Boltzmann equation in r2SCAN+rVV10 predicts that Lu3Au3Sb4 [I-43d] (temperature: 300) has a r2SCAN BTE lattice thermal conductivity at 300 K, averaged over x, y and z of 1.19 W m-1 K-1, a worst-direction phonon thermal conductivity kph at 300 K (Boltzmann transport, r2SCAN) of 1.19 W m-1 K-1, a κL anisotropy (max/min) at 300 K from the r²SCAN phonon BTE of 1.00, a mean fractional phonon linewidth at T = 300 K from r²SCAN Boltzmann transport calculations of 1.70 % and a coherence fraction κC/(κP + κC) at 300 K from r2SCAN BTE calculations of 11.00 %.

DFT (PBEsol) predicts that In1 Re1 Sc2 Ti2 [No. 123] (remark: the magnetic order is undecided) has a magnetic moment of 0.00 Bohr magnetons per atom.

DFT (r2SCAN) gives SeO2 [P42/mbc] a formation energy per atom of -0.70 eV/atom. As measured, it has a formation enthalpy of -230 kJ/mol (298 K).

DFT (r2SCAN) gives Ca1 F1 Sr1 [No. 129] a width of the transparency window above the lowest plasmon of 0.68 eV, a chroma √(a*² + b*²) of 14, a lightness index L* of 79, an a* (CIE 1976 L*a*b*) of -1, a colour coordinate b* of 14 and a lowest plasma energy ħω_p over all polarisations of 0.63 eV.

r2SCAN+rVV10 predicts that Ga3 Hf1 N5 Zn1 [No. 160] (temperature: 300) has a c-axis κ_lat at 300 K from first-principles Boltzmann transport (r²SCAN) of 11.33 W m-1 K-1.

hybrid DFT (HSE06) gives AgMg2InS4 [Cmmm] a formation energy per atom of -1.00 eV/atom.

r2SCAN, with independent particles gives O1 Ti2 [No. 136] an extinction coefficient κ of the film at a wavelength of 365 nm of 2.61 and a film RI at 365 nm of 2.22.

linear response in r2SCAN predicts that C6 K1 [No. 191] (spin-orbit: if heavy) has an electron-phonon coupling constant λ of 0.62.